crystal  symmetry  case  method  electron work function [eV]
Y₅Sc₄Rh₄  I4/m, no. 87  (101) facet, 11.8 Å film  r²SCAN  3.1
SrCaNiZn  R3m, no. 160  (112̄0) facet, 8.3 Å film  HSE06  2.9
CaZn₂Si₂  I4/mmm, no. 139  (100) facet, 6.3 Å film  LDA  4.2
BaIrNiCu  R3m, no. 160  (112̄0) facet, 4.2 Å film  PBEsol+SOC  3.9